| Crystal | System | Functional | Remark | Result |
|---|---|---|---|---|
| dangling bond of Si3≡C• type near the SiO2 interface with both polar faces of 4H-SiC (model 4) | 0.8 Å into the 4H-SiC from interface 2, the C face, (000-1), of 4H-SiC against SiO2, total charge 0, reaction: C• + H2 → C-H + H | HISS | one path at one site in one model; the reactants have a lower arrangement; the same calculation in HSE06 missed its lab check | activation energy of the forward reaction 0.22 eV |
| a regular O atom near the interface of amorphous Al2O3 on amorphous InGa3Zn2O8 | 4.0 Å into the amorphous InGa3Zn2O8 from interface 1, total charge +1, reaction: O-H → H on another O, sought towards the channel's middle | DFT (r2SCAN) | one path at one site in one model; not checked against measurements | activation energy of the forward reaction 0.03 eV |
| near-interface Ge dangling bond with three Ge back-bonds at GeO2/Ge(001) | 1.5 Å into the Ge from interface 2, total charge +1, reaction: Ge-H + H in a bond of the channel → bare Ge + H2 | hybrid DFT (HSE06) | one path at one site in one model; the reactants have a lower arrangement; not checked against measurements | activation energy of the forward reaction 0.79 eV; total-energy change from initial to final state 0.07 eV |
| an As dangling bond (backed by one As, one Ga and one In) near the interface of Al2O3 on As-terminated In0.5Ga0.5As(001) | 1.3 Å into the In0.5Ga0.5As from interface 1, the upper As-terminated (001) face of In0.5Ga0.5As against Al2O3, total charge 0, reaction: As-H + H2O → As-OH + H2 | RPBE | one path at one site in one model; an end point may not be fully relaxed; more than one step, with one saddle converged; not checked against measurements | activation energy of the forward reaction 1.38 eV |
| a Si dangling bond (backed by two Si and one O) near the interface of SiO2 on Si(001) | 1.2 Å into the Si from interface 1, total charge 0, reaction: Si• + H2O → Si-OH + H | r2SCAN+rVV10 | one path at one site in one model; the released atom ends up bonded, not free; an end point may not be fully relaxed; more than one step, with one saddle converged; the path dips below its start; not checked against measurements | activation energy of the forward reaction 0.55 eV |
| a Si dangling bond (backed by three N) near the interface of Si3N4 on the polar faces of GaN | 1.0 Å into the amorphous Si3N4 from interface 2, the N face, (000-1), of GaN against Si3N4, total charge +1, reaction: Si-H + H on an anion → bare Si + H2 | HISS | one path at one site in one model; the bonds that change differ from those named; not checked against measurements | activation energy of the forward reaction 2.02 eV; reverse activation energy 0.32 eV; total-energy change from initial to final state 1.70 eV |
| oxygen vacancy near the a-HfO2/a-In3GaZn2O8 interface | 1.2 Å into the amorphous In3GaZn2O8 from interface 1, total charge 0, reaction: the O vacancy + H2 → 2 H on its cations | HISS | one path at one site in one model; not checked against measurements | activation energy of the forward reaction 1.00 eV; reverse activation energy 1.66 eV; total-energy change from initial to final state -0.67 eV |
| near-interface Si dangling-bond defect (two Ge neighbors, one O neighbor) in HfO2/SiO2/strained Si0.75Ge0.25(001) (lattice-matched in plane to Si) | 0.4 Å into the Si0.75Ge0.25 from interface 4, the lower (001) face of Si0.75Ge0.25 against SiO2, total charge 0, reaction: Si-H → bare Si + H in a nearby bond | hybrid DFT (HSE06) | one path at one site in one model; the bonds that change differ from those named; this method missed its lab check | activation energy of the forward reaction 2.89 eV; reverse activation energy 1.21 eV; total-energy change from initial to final state 1.68 eV |
| V_S near the a-HfO2/1L-WS2 interface | 1.5 Å into the monolayer WS2 from interface 1, total charge 0, reaction: the S vacancy + H2 → 2 H on its cations | r2SCAN+rVV10 | one path at one site in one model; not checked against measurements | activation energy of the forward reaction 0.62 eV; reverse activation energy 1.12 eV; total-energy change from initial to final state -0.50 eV |
| oxygen vacancy near the a-HfO2/a-In2O3 interface | 2.4 Å into the amorphous In2O3 from interface 1, total charge +2, reaction: H in the O vacancy + H on a nearby anion → the vacancy + H2 | HISS | one path at one site in one model; an end point may not be fully relaxed; may include a change elsewhere in the stack; the reactants have a lower arrangement; not checked against measurements | activation energy of the forward reaction 1.45 eV; total-energy change from initial to final state 1.04 eV |
| Si dangling bond back-bonded to three C atoms near the Al2O3/4H-SiC(0001) interface | 0.8 Å into the 4H-SiC from interface 1, the Si face, (0001), of 4H-SiC against Al2O3, total charge 0, reaction: Si• + H2 → Si-H + H | HISS | one path at one site in one model; the same calculation in HSE06 missed its lab check | activation energy of the forward reaction 0.54 eV; reverse activation energy 0.10 eV; total-energy change from initial to final state 0.44 eV |
| a regular O atom near the interface of amorphous Al2O3 on amorphous InGaZn4O7 | 2.1 Å into the amorphous Al2O3 from interface 2, total charge +1, reaction: O-H → H on another O, sought towards the channel's middle | DFT (r2SCAN) | one path at one site in one model; not checked against measurements | activation energy of the forward reaction 0.15 eV |
| dangling bond on a silicon atom with two Si and one O nearest neighbors, in the vicinity of the Al2O3/Si(001) interface | 0.6 Å into the Si from interface 1, the upper (001) face of Si against Al2O3, total charge 0, reaction: Si-H + H2O → Si-OH + H2 | hybrid DFT (HSE06) | one path at one site in one model; not checked against measurements | activation energy of the forward reaction 1.28 eV; reverse activation energy 1.21 eV; total-energy change from initial to final state 0.07 eV |
| near-interface V_O, SiO2 on Si-strained Si0.75Ge0.25(001) | 0.9 Å into the Si0.75Ge0.25 from interface 1, total charge 0, reaction: Si-Si + HF → Si-F + H-Si | DFT (r2SCAN) | one path at one site in one model; the reactants have a lower arrangement; not checked against measurements | activation energy of the forward reaction 0.77 eV; total-energy change from initial to final state -1.64 eV |
| an O vacancy near the interface of amorphous Al2O3 on amorphous SiO2 | 6.1 Å into the amorphous SiO2 from interface 1, total charge 0, reaction: among the atoms of Si-Si + H2, a step that breaks H-H and forms Si-H and Si-H | DFT (r2SCAN) | one path at one site in one model; a more direct path may be much lower; may include a change elsewhere in the stack; not checked against measurements | activation energy of the forward reaction 1.02 eV; reverse activation energy 3.98 eV |
| N dangling bond bonded to two Si, close to the interface of Si3N4 on (001) Si | 0.1 Å into the amorphous Si3N4 from interface 1, total charge 0, reaction: N• + H2 → N-H + H | r2SCAN+rVV10 | one path at one site in one model; the released atom ends up bonded, not free; a carrier stays in the bands, so the reacting atoms have another charge; not checked against measurements | activation energy of the forward reaction 0.56 eV; reverse activation energy 1.33 eV; total-energy change from initial to final state -0.77 eV |
| Si4O5N2/Si(001) interface with a nearby oxygen vacancy | 0.8 Å into the amorphous Si4O5N2 from interface 1, total charge +1, reaction: among the atoms of Si-H-Si, a step that breaks Si-H and forms N-H | hybrid DFT (HSE06) | one path at one site in one model; a more direct path may be much lower; not checked against measurements | activation energy of the forward reaction 3.11 eV; reverse activation energy 1.74 eV |
| pristine Al–O bond near the a-Al2O3/bixbyite In2O3(001) interface | 2.8 Å into the amorphous Al2O3 from interface 1, total charge 0, reaction: Al-O + H2 → Al-H + H-O | DFT (r2SCAN) | one path at one site in one model; the bonds that change differ from those named; not checked against measurements | activation energy of the forward reaction 0.84 eV; reverse activation energy 0.62 eV; total-energy change from initial to final state 0.21 eV |
| regular Hf-O bonding site near the all-amorphous interface of HfO2 on InGaZnO4 | 2.3 Å into the amorphous HfO2 from interface 1, total charge 0, reaction: Hf-O + H2 → Hf-H + H-O | HISS | one path at one site in one model; not checked against measurements | activation energy of the forward reaction 0.45 eV; reverse activation energy 0.52 eV; total-energy change from initial to final state -0.07 eV |
| near-interface Ge dangling bond with two Si and one Ge back-bonds at SiO2 on strain-relaxed Si0.25Ge0.75(001) | 1.4 Å into the Si0.25Ge0.75 from interface 1, total charge 0, reaction: Ge• + HF → Ge-F + H | r2SCAN+rVV10 | one path at one site in one model; the released atom ends up bonded, not free; not checked against measurements | activation energy of the forward reaction 1.63 eV; reverse activation energy 1.31 eV; total-energy change from initial to final state 0.32 eV |
| regular Hf-O bonding site near the all-amorphous interface of HfO2 on InGa3Zn2O8 | 1.6 Å into the amorphous HfO2 from interface 2, total charge 0, reaction: Hf-O + H2 → Hf-H + H-O | DFT (r2SCAN) | one path at one site in one model; not checked against measurements | activation energy of the forward reaction 0.89 eV; reverse activation energy 0.31 eV; total-energy change from initial to final state 0.59 eV |
| regular O site near the interface between amorphous InGaZnO4 and amorphous Al2O3 on top of it | 3.9 Å into the amorphous InGaZnO4 from interface 2, total charge +1, reaction: O-H → H on another O, sought towards the channel's middle | hybrid DFT (HSE06) | one path at one site in one model; may include a change elsewhere in the stack; the reactants have a lower arrangement; not checked against measurements | activation energy of the forward reaction 0.21 eV |
| oxygen vacancy near the a-SiO2/a-InGaZnO4 interface | 0.3 Å into the amorphous SiO2 from interface 1, total charge +1, reaction: H in the O vacancy → the vacancy + H on a nearby anion | hybrid DFT (HSE06) | one path at one site in one model; not checked against measurements | activation energy of the forward reaction 1.82 eV; reverse activation energy 1.31 eV; total-energy change from initial to final state 0.51 eV |
| oxygen vacancy near the a-Al2O3/a-In3GaZn2O8 interface | 2.2 Å into the amorphous Al2O3 from interface 1, total charge +2, reaction: H in the O vacancy + H on a nearby anion → the vacancy + H2 | HISS | one path at one site in one model; the reactants have a lower arrangement; not checked against measurements | activation energy of the forward reaction 1.00 eV; total-energy change from initial to final state 0.75 eV |